Calculated properties

| compound | space group | system | functional | remark | result |
|---|---|---|---|---|---|
| argutite (GeO₂) | - | Hf substitutional on Ge (Hf_Ge), neutral defects, 1 × 10²⁰ cm⁻³, 300 K, RTA | PBEsol (partly with r2SCAN force constants) + T-matrix and Boltzmann transport | the same calculation in r2SCAN missed its lab check | phonon frequency (below which 50% of the heat is carried) 4.2 THz; phonon mean free path (below which 50% of the heat is carried) 37 nm |
| a-In–Ga–Zn–O with cation ratio In:Ga:Zn = 4:2:3 | - | In atom (with a share of the trapped electrons; neighbours O at 2.10, 2.13 and 2.23 Å; nearest metal Zn at 2.61 Å; 4.19 Å from the defect) at an O vacancy holding one H (charge -1; as H on metal; the missing O was bonded to 3 In and 1 Zn; nearest metals In at 2.2 Å, In at 2.2 Å, Zn at 2.3 Å, In at 2.3 Å and Ga at 3.2 Å) | r2SCAN ΔSCF | not checked against measurements; a learned potential made the glass; it may ionize in a larger cell; metals trap two of the electrons, and in HSE06 such forms are almost never as stable as charge +1; without the cell's charged background, about 0.2 eV higher per unit of positive charge | core-level In 3d binding-energy shift (relative to its element's mean in the defect-free film) -0.79 eV |
| tetragonal (P42/nmc) ZrO2 with Y on 6.25% of the cation sites and compensating vacancies on 1.56% of the O sites | - | clamped to the polar phase's (111) plane at +2% biaxial strain, in its own lowest orientation, one quasi-random Zr30Y2O63 cell | r2SCAN+rVV10 | the tetragonal cell is distorted, and is tetragonal only on average | volume per cation site 34.48 Å³; mean in-plane stress (positive if tensile) 3.4 GPa |
| Al(N(CH₃)₂)2Cl adsorbed on the Al/Ir-terminated IrAl(110) surface | - | - | detailed balance with unit sticking on r2SCAN+rVV10//rev-vdW-DF2 | the same calculation in rev-vdW-DF2 missed its lab check on binding energies | log10 of the desorption rate constant in s⁻¹ (200 °C) -13.2; log10 of the desorption rate constant in s⁻¹ (300 °C) -7.4; log10 of the desorption rate constant in s⁻¹ (400 °C) -3.4 |
| low-density a-InGaZnO₄ (ρ = 5.24 g/cm³) | - | Zn atom (with a share of the trapped electrons; neighbours O at 1.95 and 2.18 Å; H at 1.97 Å; nearest metal In at 2.61 Å; 1.47 Å from the defect) at an O vacancy holding one H (charge -1; as H on metal; the missing O was bonded to 1 In, 1 Ga and 1 Zn; nearest metals Zn at 1.5 Å, Ga at 1.9 Å, In at 2.2 Å, Zn at 2.7 Å and In at 3.1 Å) | r2SCAN ΔSCF | not checked against measurements; a learned potential made the glass; metals trap two of the electrons, and in HSE06 such forms are almost never as stable as charge +1; without the cell's charged background, about 0.2 eV higher per unit of positive charge | core-level Zn 2p binding-energy shift (relative to its element's mean in the defect-free film) 0.62 eV |
| rutile (TiO₂) | - | Mg substitutional on Ti (Mg_Ti), charge -1, spin 1/2, about Cs symmetry, nucleus: Mg with 6 O at 2.03 to 2.08 Å, part of the defect, 2.08 Å from the atom with the most spin | DD-PBE0 on HSE06 geometries | this charge is never the stable one; the isotropic part lacks core polarization | isotropic ²⁵Mg hyperfine coupling a 2.10 MHz; axial ²⁵Mg hyperfine coupling b (A∥ = a + 2b) -0.27 MHz |
| β-Si3N4 | P63/m | B on Si's site next to C on Si's site, charge 0, C1 symmetry | PBEsol at r2SCAN's lattice | - | bond length C-N (the shortest at the defect) 1.356 Å; mean distance from B to 3 N neighbours (for the defect's B) 1.574 Å |
| MoOBr(ads) → MoO(ads) + Br(ads) on Si-terminated Mo₃Si(110) | - | - | r2SCAN+rVV10//rev-vdW-DF2 | this method puts whole depositions too far uphill | reaction energy (each species adsorbed separately) 0.69 eV |
| amorphous SiO₂ with a surface Si-CH₃ density of 4.1 nm⁻² | - | etch step (*O)3Si(CH3) + HF(g) + HF(g) → (*O)2SiF(CH3) + *OH + HF(g) (HF breaking the Si-O back bond, with a second HF as the proton's relay), initial coordination shell of the reacting Si: 3 O at 1.61, 1.64 and 1.66 Å plus 1 C at 1.84 Å, scissile bond 1.66 Å, supercell area 1.45 nm² | r2SCAN+rVV10 | not checked against measurements; may include the release of crowding strain; one patch of a glass that a learned potential made; one site of one small amorphous model | reaction energy (from the separated reactants to the separated products) -1.67 eV; reaction energy (from the separated reactants to the adsorbed products, before desorption) -2.06 eV |
| one W atom on free-standing monolayer h-BN with a six-atom hole (one ring) | - | where the adatom comes to rest | r2SCAN+rVV10 | this method missed its lab check | distance from the sheet's mid-plane 0.00 Å |
| bare W(100) | - | one impact of a neutral 8 eV He atom, incident along the normal, on a line that passes 0.46 Å from W at the top and 1.80 Å from W 1.5 Å below the top, slab at 0 K, depths below the host's highest atom, negative above it | r2SCAN molecular dynamics | one trajectory, not a mean | kinetic energy of the projectile (at 20.2 fs) 6.92 eV; kinetic energy of the projectile (at 23.7 fs) 7.23 eV; kinetic energy of the projectile (at 27.2 fs) 7.41 eV; kinetic energy of the projectile (at 30.6 fs) 7.48 eV |
| gas-phase dissociation SiH3(StBu)⁺ → SiH2(StBu) + H⁺ | - | - | ωB97M-V//ωB97X-D3(BJ) | not checked against measurements | dissociation energy at 0 K 8.63 eV |
| InAs | - | O substitutional on As (O_As), charge state +1 | r²SCAN | - | distance from O to In (the 3 nearest In) 2.23 Å; distance from O to In (the 4th nearest In) 3.40 Å |
| a-Si₂N₂O | - | reaction Si-O + NH3 → Si-NH2 + H-O of one molecule with one Si-O bond, averaged over 3 representative bonds | rev-vdW-DF2 on r2SCAN+rVV10 geometries | the same calculation in r2SCAN+rVV10 missed its lab check on reaction energies; a learned potential made the glass; at some sites the attacked bond doesn't fully break | reaction energy (from the free gas and the empty glass, negative if favourable) 1.42 eV |
| N₂(ads) → 2 N(ads) on Ru(0001) covered with 5.9 NH nm⁻² | - | supercell area of 1.02 nm² | rev-vdW-DF2 | not checked against measurements | reaction energy (each species adsorbed separately) -0.73 eV |
| TiAs | P6₃/mmc | geometry optimized at the r²SCAN level | PBEsol | - | product ρλ of resistivity and mean free path (constant mean free path, along a) 22.1 ×10⁻¹⁶ Ω m²; product ρλ of resistivity and mean free path (constant mean free path, along c) 32.1 ×10⁻¹⁶ Ω m²; product ρλ of resistivity and mean free path (constant mean free path, from the conductivity's mean over directions) 24.6 ×10⁻¹⁶ Ω m² |
| reaction IrF6(g) + B2H6(g) → Ir(s) + 2 BF3(g) + 3 H2(g) | - | - | ωB97M-V with measured sublimation enthalpies | this method missed its lab check | reaction enthalpy at 298 K -14.25 eV |
| reaction Ni(Me-amd)2* → Ni(Me-amd)* + Me-amd* on Ni/Si-terminated NiSi(111) | - | Me-amd: N,N'-dimethylacetamidinate | r2SCAN+rVV10//rev-vdW-DF2 | this method puts whole depositions too far uphill | reaction energy (each species adsorbed separately) -1.33 eV |
| loss of one H atom from adsorbed CH₃CH(CH)NC(CH₃)NCH(CH₃)CH₃ to the Co(0001) surface, leaving CH₃CH(CH)NC(CH₃)NCH(CH₂)CH₃* and H* | - | - | optB88-vdW//rev-vdW-DF2 | not checked against measurements | reaction energy (each species adsorbed separately) 0.13 eV |
| Cu | Fm-3m | cleavage through a sheet of In on Cu sites in the (111) plane, 4.52 In per nm² or 1 per 4 primitive cells of the plane, neutral cell, cut between atomic planes 2.06 Å apart | r²SCAN | not checked against measurements | relaxed work of separation (both faces together) 2.17 J/m² |
| P21/c HfO₂ with 6.25% of the cations replaced by Y and 6.25% by Nb | - | σ = 0, single SQS configuration, Hf₂₈Y₂Nb₂O₆₄ | HSE06 on r2SCAN+rVV10 geometries | not checked against measurements | highest filled level relative to the polar Pca21 phase's (aligned at the anions) 0.02 eV; lowest empty level relative to the polar Pca21 phase's (aligned at the anions) -0.08 eV |
| SiCl₂I₂ on CsCl-structured RuSi(110), mixed Ru/Si termination | - | - | optB88-vdW//rev-vdW-DF2 | the same calculation in rev-vdW-DF2 missed its lab check; some starts fell apart, so it may be short-lived | adsorption energy (negative if bound) -1.09 eV; formation energy (against HCl(g), SiH4(g), HI(g) and H2(g)) -4.04 eV |
| the aqueous cleavage of the Si-Si bond of Si(SiH3)F2-SiH3 (a cluster model of silicon) by F⁻ | - | 3 further explicit waters, etchant at 1 mol/L, associative path | PBE0-D3(BJ)/SMD//B3LYP-D4 | this method missed its lab check; no saddle was found, so a constrained structure stands in for it | Gibbs energy of the second transition state relative to the separated reactants (Si-Si breaks, 25 °C) 57.9 kJ/mol |
| amorphous Al2O3 with 7.2 OH per nm² | - | MoO2Cl2 adsorbed on a full inhibitor layer of aniline (bound by aniline + OH* → C6H6N* + H2O; 4.5 per nm²), less one molecule per cell,, 1.11 nm² cell | transition-state theory on HSE06-D3(BJ)//r2SCAN+rVV10 | not checked against measurements; one patch of a glass that a learned potential made; the slab has a lower form; with estimated vibrations | log10 of the rate constant of molecular desorption in s⁻¹ (250 °C) 12.7 |